Task: estimate the G0W0@ωB97X-D3(BJ)//ωB97X-D3(BJ) result for gaseous Zn(OH)2 (name: dihydroxozinc) (remark: not checked against measurements).
Answer: negative of the energy of occupied level 2 relative to vacuum, counted from the highest, degenerate levels grouped 12.0 eV, negative of the energy of occupied level 3 relative to vacuum, counted from the highest, degenerate levels grouped 12.4 eV, negative of the energy of occupied level 4 relative to vacuum, counted from the highest, degenerate levels grouped 15.3 eV, negative of the energy of occupied level 5 relative to vacuum, counted from the highest, degenerate levels grouped 15.8 eV, negative of the energy of occupied level 6 relative to vacuum, counted from the highest, degenerate levels grouped 18.1 eV and negative of the energy of occupied level 7 relative to vacuum, counted from the highest, degenerate levels grouped 18.7 eV

Q: What does r²SCAN+rVV10 on rev-vdW-DF2 geometries give for an ordered monolayer of the thiol C6H6S (R-SH → RS* + H*, R = phenyl, H* on a surface anion) on bare β-Ga2O3(010) (remark: not checked against measurements; the uncoated surface has a lower, rebuilt form; a small difference, which magnifies errors)?
A: The reaction energy per additional molecule as coverage goes from 1.46 to 2.91 nm⁻² (negative if favourable) is -2.3 eV and the reaction energy per additional molecule as coverage goes from 2.91 to 4.37 nm⁻² (negative if favourable) is -1.7 eV.

Q: What does ωB97M-V//ωB97X-D3(BJ) give for the gas-phase protolysis GeCl3F + HF → GeCl2F2 + HCl?
A: The transmission coefficient κ (Eckart tunneling, highest TS, 100 °C) is 1.1, the transmission coefficient κ (Eckart tunneling, highest TS, 200 °C) is 1.1, the transmission coefficient κ (Eckart tunneling, highest TS, 300 °C) is 1.1 and the transmission coefficient κ (Eckart tunneling, highest TS, 400 °C) is 1.

Q: What does r²SCAN+rVV10 give for an SnS-type monolayer of SiS (in a form with the polar displacement along the diagonal, on its own relaxed lattice) (remark: not checked against measurements; the gap closes away from the polar form, so it's sensitive to the k-mesh; the gap closes, so it's sensitive to the k-mesh)?
A: The energy difference ΔE relative to the polar phase is 416.97 meV per 4-atom cell.

Task: estimate the r2SCAN result for Zn at the coincidence interface of Cu(111) with Al-terminated wurtzite AlN(0001) (substituting on the most open Cu site, one solute atom per 0.72 nm², matched at 13:9 surface cells, rotated by 13.9°, AlN strained by -2.2% and -2.2%) (remark: not checked against measurements; an idealized interface, with no sites tried inside the AlN).
Answer: impurity segregation energy with respect to the substitutional position in bulk Cu (negative = attractive) 0.02 eV

Q: What does detailed balance with unit sticking on rev-vdW-DF2 give for the C(CCH2)CHCHCHCH ring adsorbed on Co/Si-terminated CoSi2(110) (remark: this method missed its lab check on binding energies)?
A: The log10 of the desorption rate constant in s⁻¹ at 200 °C is -11.1, the log10 of the desorption rate constant in s⁻¹ at 300 °C is -5.7 and the log10 of the desorption rate constant in s⁻¹ at 400 °C is -1.9.

Task: estimate the RPBE at r²SCAN's lattice result for C on O's site in rutile SnO2 in P42/mnm (charge -1, C2v symmetry, local vibrational mode: the only one, mainly a stretch of Sn-C) (remark: its lab check passed, but had no case like this).
Answer: harmonic vibrational frequency 903 cm⁻¹

Q: What does r²SCAN+rVV10 give for the reaction Al-O + HBr → Al-Br + H-O of one molecule with one Al-O bond in amorphous-phase Al2SiO5 (at one 1.81 Å bond picked as typical, with the attacked Al bonded to 4 O, and the leaving O to 3 Al at angles of 110° and 115° to the bond) (remark: a learned potential made the glass; other bonds change too; the attacked bond doesn't fully break; the search may have missed a lower form)?
A: The zero-point energy correction to the reaction energy (relative to the free gas and the empty glass) is 0.15 eV.